crystal; symmetry; case; theory; result
V2BiYO8; I-4m2, #119; (1 0 0)-oriented surface, film 3.6 angstroms in thickness; HSE06; "average nearest-neighbor distance 1.787 angstrom; vertical distance between the film's topmost and bottommost nuclei 2.595 angstrom; minimum distance between any two atoms 1.673 angstrom"
V4Mo4Cr; I4/mmm; (110) surface, 12.8 Å film; r2SCAN; "average nearest-neighbor distance 2.553 angstrom; vertical distance between the film's topmost and bottommost nuclei 10.60 angstrom; minimum distance between any two atoms 2.457 angstrom"
Ru5Nb2Ti3; P2/m, #10; (1 1 0)-oriented surface, film 11.2 angstroms in thickness; r2SCAN; "average nearest-neighbor distance 2.555 angstrom; vertical distance between the film's topmost and bottommost nuclei 10.37 angstrom; minimum distance between any two atoms 2.433 angstrom"
ZnTi8Sb2; C2/m, #12; (1 0 0)-oriented surface, film 13.5 angstroms in thickness; r2SCAN; "average nearest-neighbor distance 2.761 angstrom; vertical distance between the film's topmost and bottommost nuclei 12.96 angstrom; minimum distance between any two atoms 2.717 angstrom"
SnZnS2; Cm; sheet, 1 layer; HSE06+D3; "average nearest-neighbor distance 2.408 angstrom; thickness d from the bottommost to the topmost atom 3.026 angstrom; cell length a 3.779 angstrom; b lattice parameter 10.31 angstrom"
antifluorite dicalcium stannide; -; (1 1 1)-oriented surface, film 8.6 angstroms in thickness; r2SCAN; "average nearest-neighbor distance 3.246 angstrom; vertical distance between the film's topmost and bottommost nuclei 6.367 angstrom; minimum distance between any two atoms 3.226 angstrom"
HfZr2Ti2N5; I4mm; (110) surface, 4.4 Å film; PBEsol; "average nearest-neighbor distance 2.125 angstrom; vertical distance between the film's topmost and bottommost nuclei 2.291 angstrom; minimum distance between any two atoms 2.062 angstrom"
AlPtCa; -; (10-10) film, about 12 Å thick, orientation given in the ordered crystal's axes, with zirconium in place of the outermost calcium; PBEsol; "average nearest-neighbor distance 2.659 angstrom; thickness d from the bottommost to the topmost atom 10.24 angstrom; substituent–host NN distance in the slab 2.565 angstrom"